At the DFT-LDA level, CdAgCa2 (#225) (fixed Ca2AgIn cell) shows a density of states within about 0.2 eV of the Fermi level of 0.841 states/eV per atom and a mean Fermi velocity of 5.474 10⁵ m/s. At the DFT-LDA level, Zr3S3Se2Te (Cm) (-1.5% biaxial strain in the (001) plane) shows a density of states within about 0.2 eV of the Fermi level of 0.154 states/eV per atom. At the HSE level, IrGe (P213) shows a density of states within about 0.2 eV of the Fermi level of 0.105 states/eV per atom, a shear modulus (Hill average) of 63.77 GPa, a Young's modulus (Hill average) of 175.7 GPa, an elastic constant C11 of 328.5 GPa, an elastic constant C12 of 194.1 GPa and an elastic constant C44 of 61.60 GPa. At the r2SCAN+D3(BJ) level, LuHCl (#166) shows a density of states within about 0.2 eV of the Fermi level of 0.137 states/eV per atom. According to BEEF-vdW, Cu3ScY2 (#123) has a density of states within about 0.2 eV of the Fermi level of 0.635 states/eV per atom. According to GGA-PBEsol, RhCa3C4 (#12) has a density of states within about 0.2 eV of the Fermi level of 0.213 states/eV per atom, a shear modulus (Hill average) of 32.03 GPa, a Young's modulus (Hill average) of 83.81 GPa, a Poisson's ratio (Hill average) of 0.308, a longitudinal speed of sound in a polycrystal of 5.663 km/s and a transverse speed of sound in a polycrystal of 2.982 km/s. According to HSE12s, CuMgCa (#107) (remark: doubtful) has a density of states within about 0.2 eV of the Fermi level of 0.546 states/eV per atom. According to r²SCAN, Al5AgNbTi (#123) (fixed TiNbCuAl5 cell) has a density of states within about 0.2 eV of the Fermi level of 0.690 states/eV per atom. At the GGA-PBEsol level, SrIrSn (P4/nmm) shows a density of states within about 0.2 eV of the Fermi level of 0.546 states/eV per atom, a shear modulus (Hill average) of 33.83 GPa, a Young's modulus (Hill average) of 85.36 GPa, an elastic constant C11 of 130.4 GPa, an elastic constant C12 of 43.40 GPa and an elastic constant C13 of 33.79 GPa. According to r²SCAN, BaSrZn2SiGa (#156) (fixed BaSrZn2SiSn cell) has a density of states within about 0.2 eV of the Fermi level of 0.628 states/eV per atom, a resistivity times mean free path, ρλ (mean over directions) of 24.32 10⁻¹⁶ Ω m² and a resistivity times mean free path, ρλ (in the basal plane) of 18.82 10⁻¹⁶ Ω m². According to MS0, PtCaSiGe2 (#107) has a density of states within about 0.2 eV of the Fermi level of 0.316 states/eV per atom. At the vdW-DF-cx level, Ge shows a density of states within about 0.2 eV of the Fermi level of 0.018 states/eV per atom.